We ran HSE06 on CaV2O4 (P1) and found that its calculated electronic band gap is 2.1 eV. As measured, CaV2O4 (Pnma) has an optical gap of 0.07 eV (onset of optical conductivity, optical conductivity from reflectivity).

We ran r2SCAN on ZrTi2Au6 (C2/m) and found that its mean atomic volume is 18 A^3/atom.

When Ti6CuSb2 (P-62m, No. 189) is calculated with r2SCAN, the Fermi-level DOS including spin-orbit effects is 0.75 per eV per atom.

We ran r2SCAN on TiV2Pt (P4_2/mmc, No. 131) and found that its bandgap calculated with spin–orbit coupling (SOC) is 0.00 eV.

When Mg3Mn2O8 (Cmce, No. 64) is calculated with HSE06, the calculated smallest valence-to-conduction band separation at the same k-point is 2.75 eV.

We ran r2SCAN on Sc5IrGa2 (I4/mcm, No. 140) and found that its real part ε1 of the complex permittivity for 633 nm light is -2.5 and its ε2 at 633 nm is 14.

When K2WCl2F4 (C2/m, No. 12) is calculated with r²SCAN+U, the average K Bader charge is 0.90 e, the average W Bader charge is 2.58 e, the average Cl Bader charge is -0.69 e and the average F Bader charge is -0.75 e.

We ran r²SCAN+rVV10 on Rb4Zn7As7 (Cmcm, No. 63) and found that its E_f is -0.5 eV atom⁻¹.